Computed values

According to HSE, Sr2NbN3 (C2/c) has a smallest interatomic separation of 1.877 Å.
According to HSE, Sc-site Mg in tetragonal Cs2ScCl5 (#123) (1 out of 4) (remark: doubtful: it includes the strain energy of another functional's geometry) has a ΔE_sub of 4.80 eV.
According to r²SCAN, Ta-site Zr in trigonal TaNbMo2C2 (#156) (1 out of 4) has an a-axis length of 3.108 Å, a c-axis length of 9.576 Å, an average distance from the dopant site to its 3 nearest neighbors of 2.251 Å and a lattice volume change on a per-atom basis of 1.270 %.
According to optPBE-vdW, a (001) surface slab of Pd8Al (thickness ~8 Å, Si replacing the outermost Al atoms) has an electron work function of 5.22 eV.
At the r²SCAN level, Cu-site Ca in wurtzstannite Cu2ZnGeS4 (1 out of 8) shows an a-axis length of 7.513 Å, a lattice constant b of 6.651 Å, a c-axis length of 6.208 Å, an average distance from the dopant site to its 4 nearest neighbors of 2.661 Å and a lattice volume change on a per-atom basis of 4.632 %.
According to GGA-PBEsol, the neutral Pt vacancy (next to 8 Pd and 4 Pt) in monoclinic Pt3Pd4Au (#12) (supercell of 32 atoms) has a density of states N(E) averaged over approximately EF ± 0.4 eV of 1.467 states/eV per atom.
According to MS1, neutral antisite Ti on the Rh sublattice in tetragonal Ti2Fe2IrRhAl2 (#115) (32 atoms per supercell, pure elements as reference) (remark: doubtful: it includes the strain energy of another functional's geometry) has an E_form of 3.81 eV.
At the HSE level, tetragonal Zr4PtCu (#97) shows a density of states N(E) averaged over approximately EF ± 0.2 eV of 0.769 states/eV per atom.
At the PBEsol+DMFT level, a neutral native O interstitial in monoclinic FeOBr (#13) (supercell of 24 atoms) shows a maximum long-time d-shell magnetic moment in the paramagnetic phase of 4.730 μ_B and a maximum short-time (τ = 0) d-shell moment of 4.754 μ_B.
According to r²SCAN, Sc substituting for Ca in SrCa2Zn9 (C2/m) (1 in 6) has a density of states N(E) averaged over approximately EF ± 0.4 eV of 0.406 states/eV per atom.
According to GGA-PBEsol, the neutral Pd vacancy in rhombohedral Sc4Pd2NiZn (#166) (32 atoms per supercell, pure elements as reference) has an E_form of 2.27 eV.
According to HSE, the (1 0 0) surface plane of orthorhombic Ti2VO6 (#58) (7.0 Å slab) has a calculated band gap of 2.38 eV.